Calculated properties

[DFT-r2SCAN] Ru4 Sc1 Ta3 (Pmmm): real permittivity ε′ at 633 nm = 15, imaginary part of the dielectric function at 633 nm = 20